the study of a defect in HSE06 (in r²SCAN's lattice, along one configuration coordinate) predicts that an oxygen self-interstitial in Ca3MoO6 (space group No. 148) has a full width at half-maximum W of the defect-related photoluminescence band at 300 K from HSE06 of 0.87 eV and a defect Huang-Rhys parameter calculated with HSE06 of 18.4.